First-principles data

Calculations on orthorhombic AlBAsSb (Pmm2) with HSE (remark: doubtful: it includes the strain energy of another functional's geometry) yield a formation energy of 0.08 eV per atom.
Calculations on hexagonal lanthanum platinum telluride LaPtTe (P-6m2) with SG4 (remark: without LO-TO splitting) yield a top zone-centre optical mode of 187 cm-1.
With GGA-PBEsol, we obtain for rhombohedral ordered In<sub>1.5</sub>Al<sub>0.5</sub>O<sub>3</sub> (R-3) a formation energy of -1.99 eV per atom.
With vdW-DF-cx, we obtain for solid hydrogen peroxide (HO) a wavenumber of the lowest-lying optical phonon at the Brillouin zone centre (negative if imaginary) of 110.0 cm-1.